Computed values

Within transition-state theory on r²SCAN+rVV10, the reaction O-Ti(OtBu)3* + H2O → O-Ti(OH)(OtBu)2* + tBuOH (co-reactant's ligand exchange; following O-H* + Ti(OtBu)4 → O-Ti(OtBu)3* + tBuOH; the grafted Ti is bonded to one O and one OH of the surface) on hydroxylated TiO2 (anatase) (001), 4.7 terminal OH/nm^2 (1.28 nm² cell) (remark: this method missed its lab check on barriers; the products lie above the transition state) is found to have a log10 of the rate constant of crossing the barrier in s⁻¹ (from the adsorbed state, 300 °C) of 9.5 and a log10 of the rate constant of crossing the barrier in s⁻¹ (from the adsorbed state, 400 °C) of 10.0.

Within RPBE//rev-vdW-DF2, CH3 adsorbed on a Co/Si-terminated CoSi(100) slab already carrying 1.3 iPr-amd per nm² (1.56 nm² cell, iPr-amd: N,N'-diisopropylacetamidinate) (remark: the same calculation in rev-vdW-DF2 missed its lab check on clean surfaces; the clean surface's cell may differ in width) is found to have a change in adsorption energy from the clean surface (positive if weaker) of 0.31 eV.

The vacancy neighboring a substitutional P dopant in Ge-I (in its lowest form at each charge) was studied in DD-r²SCAN, where its lowest principal value of the elastic dipole (positive if it expands the crystal) (charge -2, Fermi level at the valence band top) equals -16.4 eV, its middle principal value of the elastic dipole (positive if it expands the crystal) (charge -2, Fermi level at the valence band top) equals -7.6 eV and its highest principal value of the elastic dipole (positive if it expands the crystal) (charge -2, Fermi level at the valence band top) equals -3.4 eV.

Within harmonic transition-state theory on r²SCAN+rVV10//rev-vdW-DF2, the reaction SiClF* → SiCl* + F* on Mo/Si-terminated tetragonal MoSi2(110) (remark: the same calculation in rev-vdW-DF2 missed its lab check on barriers) is found to have a log10 of the forward rate constant in s⁻¹ (200 °C) of 2.8, a log10 of the forward rate constant in s⁻¹ (300 °C) of 4.6, a log10 of the forward rate constant in s⁻¹ (400 °C) of 5.9 and a log10 of the backward rate constant in s⁻¹ (300 °C, per site at unit coverages) of 7.4.

Within r²SCAN+rVV10, near-interface V_O, amorphous Al2O3 on 1L WSe2 (2.1 Å into the amorphous Al2O3 from interface 1, at a site bonded to 3 Al) (remark: one site in one model; not converged with the cell's size; a lower structure may be missing; the same calculation in HSE06 missed its lab check) is found to have an effective correlation energy U (charge +1) of -0.65 eV.

Within PBEsol + Landauer transport, S solute at the Σ9 (114)[1-10] STGB in fcc Ir (interstitial, 0.8 solute atoms per nm²) (remark: the same calculation in r2SCAN missed its lab check on pure metals' clean boundaries; a lower structure may exist; may not be converged) is found to have a specific resistance added to the clean boundary's of 0.029 fΩ m², a specific resistance of 0.572 fΩ m², a mean electron reflection probability of 54.1 % and a Landauer conductance per area of 0.9462 ×10¹⁵ S/m².

Within TASK, O vacancy close to the Si(001)/Al2O3 interface (6.7 Å into the amorphous Al2O3 from interface 2, the lower (001) face of Si against Al2O3, at a site bonded to 3 Al) (remark: one site in one model; a lower structure may be missing; the same calculation in HSE06 missed its lab check) is found to have an effective correlation energy U (charge +1) of 0.31 eV.

Within r²SCAN+rVV10, a Sn atom (in C4H13N2OSn; bonded to 2 N and O, and to 2 O of the surface) of the adsorbed product of the step O-Sn(NMe2)3* + H2O → O-Sn(NMe2)2(OH)* + HNMe2 (earlier: Sn(NMe2)4 binds at O-H and loses NMe2 as HNMe2) on hydroxylated monoclinic HfO2(-111), with 2.3 terminal OH and 2.3 bridging OH per nm² (coverage 0.76 per nm²) (remark: the product may have lower forms) is found to have a shortest bond length Sn-N of 2.04 Å, a longest bond length Sn-N of 2.12 Å, a bond length Sn-O of 2.07 Å, a shortest bond length Sn-O (to the surface) of 1.96 Å, a longest bond length Sn-O (to the surface) of 2.17 Å and a height above the adsorbate-free surface's top heavy atom of 0.8 Å.